PBEsol on HSE06 geometries run on ordered Hf0.5Zr0.5O2 (Pc, monoclinic), Sr(Hf)–F(O) complex, polar orthorhombic phase, Hf and Zr in alternate (001) planes, charge 0, spin 1/2, on the O site with 2 Hf and 1 Zr at a mean 2.11 Å, about C1 symmetry, nucleus: Zr with 7 O at 2.06 to 2.21 Å, 3.18 Å from the atom with the most spin (remark: this charge is never the stable one; the defect's images may have set the spin's place; the isotropic part lacks core polarization) finished: Zr-91 spin-dipolar hyperfine constant A_dip (A∥ = A_iso + 2A_dip) = 0.28 MHz
PBEsol on HSE06 geometries run on baddeleyite (zirconium(IV) oxide), O(i)–Hf(Zr) complex, charge +1, spin 1/2, about C1 symmetry, nucleus: Zr with 7 O at 2.07 to 2.27 Å, 3.23 Å from the atom with the most spin (remark: this charge is never the stable one; the isotropic part lacks core polarization) finished: Zr-91 spin-dipolar hyperfine constant A_dip (A∥ = A_iso + 2A_dip) = -0.56 MHz